Compound  Case  Theory  Remark  Result
decomposition of MoBr<sub>4</sub>* to MoBr<sub>3</sub>* + Br* over silicon-terminated Mo<sub>3</sub>Si(110) with preadsorbed hydrogen (14.8 atoms/nm²)  surface cell area 1.35 nm²  rev-vdW-DF2  this method missed its lab check on clean surfaces' barriers; the layer rearranges into a higher form than its reference, and a lower one may exist  energy of the transition state relative to the gas-phase reactant -2.76 eV; energy of the transition state less that on the clean surface, both relative to the gas 0.68 eV
the reaction CF3CHCHC(CF3)O* → CF3CCHC(CF3)O* + H* on Al/Cu-terminated θ-CuAl2(101)  -  rev-vdW-DF2  this method missed its lab check  energy of the transition state relative to the gas-phase reactant -0.92 eV
reaction CO* → C* + O* on Si-terminated NbSi2(10-12) precovered with 11.7 O per nm²  surface cell area 1.53 nm²  optB88-vdW//rev-vdW-DF2  the same calculation in rev-vdW-DF2 missed its lab check on clean surfaces' barriers; the layer has a lower arrangement that the search missed; the surface itself rearranges; may include a further rebuilding of the surface; any barrier to entering the layer is left out  energy of the transition state relative to the gas-phase reactant -0.95 eV
CH<sub>3</sub>C(CH<sub>3</sub>)C(CH<sub>3</sub>)CH<sub>3</sub>(a) → CH<sub>3</sub>C(CH<sub>2</sub>)C(CH<sub>3</sub>)CH<sub>3</sub>(a) + H(a) on RuAl(110)-Al/Ru  -  RPBE//rev-vdW-DF2  -  energy of the transition state relative to the gas-phase reactant 0.79 eV
elimination of one N(CH<sub>3</sub>)<sub>2</sub> ligand from surface-bound Mo((CH<sub>3</sub>)<sub>3</sub>CN)2(N(CH<sub>3</sub>)<sub>2</sub>)2, leaving Mo((CH<sub>3</sub>)<sub>3</sub>CN)2(N(CH<sub>3</sub>)<sub>2</sub>)* and N(CH<sub>3</sub>)<sub>2</sub>* on Mo(321) with a 7.8 O/nm² precoverage  surface cell area 1.67 nm²  rev-vdW-DF2  this method missed its lab check on clean surfaces' barriers; the layer rearranges into a higher form than its reference, and a lower one may exist  energy of the transition state relative to the gas-phase reactant -2.07 eV; energy of the transition state less that on the clean surface, both relative to the gas 2.36 eV
reaction Ir(MeCp)(chd)* → Ir(MeCp)* + chd* on Ir(211) precovered with 7.7 O per nm²  1.82 nm² cell, chd: 1,3-cyclohexadiene  optB88-vdW//rev-vdW-DF2  the same calculation in rev-vdW-DF2 missed its lab check on clean surfaces' barriers; the barrier may be far too high, as the path may not begin at the reactant's lowest pose; any barrier to entering the layer is left out; DFT didn't follow the whole path  energy of the transition state relative to the gas-phase reactant -1.69 eV
CH<sub>3</sub>OH* → CH<sub>2</sub>OH* + H* on Ru(0001) at a precoverage of 1.3 COD per nm²  1.59 nm² cell, cod: 1,5-cyclooctadiene  optB88-vdW//rev-vdW-DF2  the same calculation in rev-vdW-DF2 missed its lab check on clean surfaces' barriers; any barrier to entering the layer is left out  energy of the transition state relative to the gas-phase reactant 0.28 eV
the reaction RhCl(PF3)2* → Rh(PF3)2* + Cl* on Rh(111) precovered with 15.9 Zn per nm²  1.57 nm² cell  optB88-vdW//rev-vdW-DF2  the same calculation in rev-vdW-DF2 missed its lab check on clean surfaces' barriers  energy of the transition state relative to the gas-phase reactant -2.66 eV; energy of the transition state less that on the clean surface, both relative to the gas 0.68 eV